{"compound": "Ba6SeSTe4", "space_group": "C2/m", "method": "DFT (r2SCAN)", "minimum optical phonon frequency ω_min at the Γ point (imaginary modes negative) [1/cm]": 46.02, "mean clamped-ion dielectric constant": 5.129, "mean long-wavelength refractive index": 2.265}
{"compound": "Ru3Zn", "space_group": "P-6m2", "method": "hybrid DFT (HSE06)", "minimum optical phonon frequency ω_min at the Γ point (imaginary modes negative) [1/cm]": 97.46}
{"compound": "W3VN4", "space_group": "P3m1", "method": "PET-OMat-S (machine-learned potential)", "minimum optical phonon frequency ω_min at the Γ point (imaginary modes negative) [1/cm]": 41.37}
{"compound": "SiO2", "space_group": "Cc", "system": "-0.8% biaxial strain in the (010) plane", "method": "DFT (PBEsol)", "minimum optical phonon frequency ω_min at the Γ point (imaginary modes negative) [1/cm]": 40.83, "mean clamped-ion dielectric constant": 2.241, "mean long-wavelength refractive index": 1.497, "lab value": "unstrained SiO2 (amorphous): electronic permittivity 2.098 (extrapolated from visible refractive index, refractive index dispersion); unstrained SiO2 (tridymite, Cc): refractive index 1.47 (at 589 nm, average over directions)"}
{"compound": "HfNb3Ti2N6", "space_group": "P3m1", "method": "DFT (PBEsol)", "minimum optical phonon frequency ω_min at the Γ point (imaginary modes negative) [1/cm]": 73.80, "ρph(300 K) in the ab plane [μΩ cm]": 56.62, "phonon-induced electrical resistivity in the c direction at 300 K [μΩ cm]": 74.76, "λep": 0.451, "electronic MFP λe (T = 300 K) [nm]": 4.206}
{"compound": "InAsS", "space_group": "P21/m", "system": "+2.4% uniaxial strain along [100]", "method": "DFT (r2SCAN)", "minimum optical phonon frequency ω_min at the Γ point (imaginary modes negative) [1/cm]": 35.88}
{"compound": "Ga5P4Sb", "space_group": "Imm2", "system": "+1% biaxial strain in the (100) plane, other dimensions held", "method": "GFN1-xTB (tight binding)", "minimum optical phonon frequency ω_min at the Γ point (imaginary modes negative) [1/cm]": 43.18}
{"compound": "SiS", "space_group": "Cmc2_1", "system": "+2% biaxial strain in the (010) plane", "method": "HSE06+D3(BJ)", "minimum optical phonon frequency ω_min at the Γ point (imaginary modes negative) [1/cm]": 26.91}
{"compound": "ZrCo2As2", "space_group": "I4/mmm", "method": "MACE-MPA-0 (machine-learned potential)", "minimum optical phonon frequency ω_min at the Γ point (imaginary modes negative) [1/cm]": 79.78}
{"compound": "MnNi7", "space_group": "Fm-3m", "method": "hybrid DFT (HSE06)", "remark": "doubtful: the cells may be in different spin or electronic states, so their differences needn't come from the stated change", "minimum optical phonon frequency ω_min at the Γ point (imaginary modes negative) [1/cm]": 133.6}
{"compound": "Cu2CdO4", "space_group": "I41/amd", "method": "DFT (r2SCAN)", "minimum optical phonon frequency ω_min at the Γ point (imaginary modes negative) [1/cm]": 38.07}
{"compound": "GaAl4P5", "space_group": "I-4", "system": "+1% biaxial strain in the (110) plane", "method": "DFT (r2SCAN)", "minimum optical phonon frequency ω_min at the Γ point (imaginary modes negative) [1/cm]": 142.1, "mean clamped-ion dielectric constant": 7.730, "mean long-wavelength refractive index": 2.780}